Computed values

HSE06 (partly with r²SCAN force constants) + T-matrix and Boltzmann transport predicts that an interstitial N atom (N<sub>i</sub>) in cubic diamond (carbon) (charge state -1, free-carrier scattering neglected, defect concentration 1 × 10²⁰ cm⁻³) (remark: the same calculation in r2SCAN missed its lab check on dopants that give free carriers; from a small supercell, whose images affect the defect strongly) has a lattice thermal conductivity at 300 K (with only the defect's force-constant change, as if it had no mass) of 1190 W/(m K).

PBEsol (partly with r²SCAN force constants) + T-matrix and Boltzmann transport gives Ga on C's site in 4H-SiC (P63mc) (4H polytype, hexagonal (h) C site, charge +2, 3 unpaired electrons, no free-carrier scattering, 1e20 defects/cm³, averaged over directions) (remark: the same calculation in r2SCAN missed its lab check on dopants that give free carriers; the defect's scattering is probably a little low; leaves out scattering by the defect's spin or reorientation; from a small supercell, whose images affect the defect strongly) a lattice thermal conductivity at 300 K (free paths limited by boundaries to 20 nm) of 23.4 W/(m K), a lattice thermal conductivity at 300 K (free paths limited by boundaries to 100 nm) of 48.1 W/(m K) and a lattice thermal conductivity at 300 K (free paths limited by boundaries to 1000 nm) of 79.2 W/(m K).

PBEsol (partly with r²SCAN force constants) + T-matrix and Boltzmann transport predicts that Mg on In's site in bixbyite In2O3 (Ia-3) (C2-symmetric In site, charge +1, no free-carrier scattering, 1e20 defects/cm³) (remark: the same calculation in r2SCAN missed its lab check on dopants that give free carriers) has a lattice thermal conductivity at 300 K (with only the defect's mass change) of 12.3 W/(m K).

PBEsol (partly with r²SCAN force constants) + T-matrix and Boltzmann transport predicts that the aluminum monovacancy (V_Al) in w-aluminium nitride (charge state -3, free-carrier scattering neglected, defect concentration 1 × 10²⁰ cm⁻³) (remark: the same calculation in r2SCAN missed its lab check on dopants that give free carriers; the defect's scattering is probably a little low; a lower structure may have been missed; this charge state may not be the stable one; rough, as a distortion around the defect is nearly unstable) has a lattice thermal conductivity at 300 K (perpendicular to c) of 123 W/(m K) and a lattice thermal conductivity at 300 K (along c) of 116 W/(m K).

PBEsol (partly with r²SCAN force constants) + T-matrix and Boltzmann transport gives substitutional Ta on the Al site (Ta<sub>Al</sub>) in α-aluminum(III) oxide (q = +2, without phonon-carrier scattering, orientational average) (remark: the same calculation in r2SCAN missed its lab check on dopants that give free carriers; the defect's scattering is probably a little low; may not be converged in the phonon mesh) a lattice thermal conductivity at 300 K (1e17 defects/cm³) of 36.4 W/(m K), a lattice thermal conductivity at 300 K (1e18 defects/cm³) of 36.0 W/(m K), a lattice thermal conductivity at 300 K (1e19 defects/cm³) of 33.4 W/(m K), a lattice thermal conductivity at 300 K (1e20 defects/cm³) of 23.8 W/(m K) and a lattice thermal conductivity at 300 K (1e21 defects/cm³) of 9.75 W/(m K).

HSE06 (partly with r²SCAN force constants) + T-matrix and Boltzmann transport predicts that an interstitial C atom (C<sub>i</sub>) in B1 magnesium monoxide (neutral defect with 2 unpaired electrons, concentration 1 × 10²⁰ cm⁻³) (remark: the same calculation in r2SCAN missed its lab check; leaves out scattering by the defect's spin or reorientation) has a lattice thermal conductivity at 300 K (with only the defect's force-constant change, as if it had no mass) of 39.6 W/(m K).

HSE06 (partly with r²SCAN force constants) + T-matrix and Boltzmann transport gives Mg on Ga's site in alpha-Ga2O3 (R-3c) (charge -1, no free-carrier scattering, 1e20 defects/cm³) (remark: the same calculation in r2SCAN missed its lab check on dopants that give free carriers; the defect's scattering is probably a little low) a lattice thermal conductivity at 300 K (perpendicular to c) of 13.8 W/(m K) and a lattice thermal conductivity at 300 K (along c) of 15.2 W/(m K).

r²SCAN + T-matrix and Boltzmann transport gives F on O's site in ZnInGaO4 (R3m) (ordered model, (1 Ga + 3 Zn)-coordinated O site, charge +1, no free-carrier scattering, 1e20 defects/cm³) (remark: this method missed its lab check on dopants that give free carriers; the defect's scattering is probably a little low; the real, disordered material conducts heat much less well) a lattice thermal conductivity at 300 K (perpendicular to c) of 23.7 W/(m K) and a lattice thermal conductivity at 300 K (along c) of 17.2 W/(m K).

HSE06 (partly with r²SCAN force constants) + T-matrix and Boltzmann transport predicts that substitutional P on the B site (P<sub>B</sub>) in BN (boron nitride) (F-43m, No. 216) (neutral, defect concentration 1 × 10²⁰ cm⁻³) (remark: the same calculation in r2SCAN missed its lab check; from a small supercell, whose images affect the defect strongly) has a lattice thermal conductivity at 300 K (with only the defect's mass change) of 539 W/(m K) and a lattice thermal conductivity at 300 K (with only the defect's force-constant change) of 481 W/(m K).

PBEsol (partly with r²SCAN force constants) + T-matrix and Boltzmann transport gives substitutional P on the As site (P<sub>As</sub>) in zinc-blende indium monoarsenide (F-43m, No. 216) (neutral, defect concentration 1 × 10²⁰ cm⁻³) (remark: the same calculation in r2SCAN missed its lab check; the host's gap nearly or wholly closes in this functional) a lattice thermal conductivity at 300 K (with only the defect's mass change) of 19.4 W/(m K) and a lattice thermal conductivity at 300 K (with only the defect's force-constant change) of 20.2 W/(m K).